crystal & symmetry & theory & ΔH$_{mix}$ relative to NaAg$_{4}$Cl$_{5}$ (C2/m) and LiAg$_{4}$Cl$_{5}$ (C2/m) [meV per atom] \\
\hline
NaLiAg8Cl10 & P-1 & GGA-PBE & 0.539 \\